Simulation summary

gaseous MoOI2, name: diiodooxomolybdenum by ωB97M-V//ωB97X-D3(BJ) (remark: the singlet is spin-contaminated, so the true gap is probably about twice this) -> ΔE_elec(singlet − triplet) 0.29 eV
gas-phase dissociation AlH2(NMe2) → AlH2 + NMe2 by r²SCAN-D4//ωB97X-D3(BJ) (remark: not checked against measurements) -> BDE(0 K) 3.77 eV
aqueous conversion of [Fe(C6H4O2)(OH)(H2O)3] (distorted octahedral, sextet, ligand bound by 2 phenolic O) to [Fe(C6H5O2)(OH)2(H2O)3] (octahedral, sextet, ligand bound by 1 phenolic O, protonated at phenolic O), balanced by liquid water; ligand, in any protonation state: catecholate by ωB97M-V/SMD//B3LYP-D4 with no outer waters (remark: not checked against measurements) -> Gibbs energy change under standard-state conditions at 25 °C 19.8 kJ/mol
CCC adsorbed on Si-terminated PtSi(011) (axes b < a < c) by rev-vdW-DF2 (remark: the surface itself rearranges) -> q_Bader(ads) -2.08 e, work function change upon adsorption at one adsorbate per 1.58 nm² -0.04 eV, highest adsorbate normal-mode frequency (harmonic approximation) 1815 cm^-1
a-InGaZnO4 (low density, 4.75 g/cc), In atom (bonded to 5 O; 2.66 Å from the defect) at interstitial H (charge +1; as a hydroxyl; nearest metals In at 2.5 Å, In at 2.5 Å, Zn at 2.6 Å, In at 2.7 Å and In at 2.7 Å) by LAK on r²SCAN geometries (remark: such values missed their lab check, which had only other elements; a learned potential made the glass) -> indium-115 quadrupolar coupling C_Q 339 MHz
CH4* on W(110) by detailed balance with unit sticking on optB88-vdW//rev-vdW-DF2 (remark: the same calculation in rev-vdW-DF2 missed its lab check on binding energies) -> log10 of the desorption rate constant in s⁻¹ at 200 °C 10.9, log10 of the desorption rate constant in s⁻¹ at 300 °C 11.0, log10 of the desorption rate constant in s⁻¹ at 400 °C 11.0
the gas-phase insertion SiH(CH3)3 + SiHCl → CH3Si(CH3)2SiH2Cl by PBE0-D3(BJ)//ωB97X-D3(BJ) (remark: the same calculation in ωB97M-V missed its lab check on activation energies) -> singlet TS enthalpy relative to isolated reactants (T = 298 K) -40.3 kJ/mol
C2H6 on fluorinated α-Al2O3(0001) with 15.3 bridging F/nm², molecular adsorption, coverage 0.73 nm⁻² by r²SCAN+rVV10 -> d_min(H_ads···F_surf), nonbonded 2.59 angstrom, largest change in C–H bond distance upon adsorption 0.001 angstrom, maximum change in C–C bond length upon adsorption 0.001 angstrom
cleavage of the SiFCl–H bond in gas-phase SiHFCl by ωB97M-V//ωB97X-D3(BJ) (remark: not checked against measurements) -> BDE(0 K) 1.71 eV
non-crystalline In-Zn oxide of metal composition In:Zn = 5:1, O vacancy (charge +1; the missing O was bonded to 3 In and 1 Zn; nearest metals In at 1.7 Å, Zn at 2.4 Å, In at 2.7 Å, In at 2.9 Å and In at 2.9 Å) by r2SCAN (remark: not checked against measurements; a learned potential made the glass; it may ionize in a larger cell; this form is never the stable one in HSE06) -> In, Ga and H hyperfine-induced ESR width (SD of the full spectrum about its centre) 401.7 mT, rms width of the whole ESR spectrum from In, Ga and H hyperfine coupling with the dominant nucleus omitted 54.1 mT, normalized participation ratio of the spin density (~170-atom cell) 0.067
a-HfO2 (6.7 OH/nm²), tetrakis(dimethylamido)hafnium adsorbed on a full inhibitor layer of hexamethyldisilazane (bound by SiMe3(NHSiMe3) + H* → SiC3H9* + SiC3H11N; 2.5 per nm²), supercell area of 1.19 nm² by transition-state theory on rev-vdW-DF2//r²SCAN+rVV10 (remark: not checked against measurements; one patch of a glass that a learned potential made; with estimated vibrations) -> log10 of the rate constant for non-dissociative desorption in s⁻¹ at 150 °C 12.3
a regular Ge-Ge bond near the interface of nitrided GeO2 on Ge(001), 1.1 Å into the Ge from interface 2, total charge +1, reaction: Ge-H-Ge → Ge-Ge + H on a nearby anion by HSE06 + transition-state theory with a kT/h prefactor (remark: one path at one site in one model; not checked against measurements) -> log10 of the forward rate constant (s⁻¹) from the ZPE-corrected barrier at 125 °C -8.9, log10 of the forward rate constant (s⁻¹) from the ZPE-corrected barrier at 400 °C 0.2
H/Ru(0001) (1 ML, fcc hollow), surface Ru atom (bonded to 2 H and 9 Ru, and to N of the adsorbate; 0.1 Å above the adsorbate-free surface's top heavy atom; one of 2 alike) beside reacted NH (turned into NH2 (with H from the slab, on Ru)), coverage = 0.99/nm2 by PBEsol ΔSCF on r²SCAN+rVV10 geometries (remark: other products may be lower) -> E_B(Ru 3d5/2) (E_F = 0, calibrated to one experimental line) 280.02 eV, ΔE_B(Ru 3d5/2) relative to the substrate line 0.03 eV
gas-phase dissociation Zr(CH2SiMe3)Cl3⁻ → Zr(CH2SiMe3)Cl2⁻ + Cl by ωB97M-V//ωB97X-D3(BJ) (remark: not checked against measurements; a ground state's spin is unsure) -> energy change on dissociation at 0 K 5.24 eV
Si(111)/SiO2 interface, Si dangling bond (backed by three Si, a centre of the Pb family) near the interface, 0.9 Å from interface 2 on the Si side by TASK (remark: one site in one model; shallow levels aren't counted) -> stable charge state at the Si VBM 0.00 e, thermodynamically stable charge state for E_F at the Si CBM -1 e
Σ21 (4-21)[11-2] symmetric tilt grain boundary in bcc Ta by RPBE (remark: not checked against measurements) -> work of separation of the interface 3.61 J m⁻²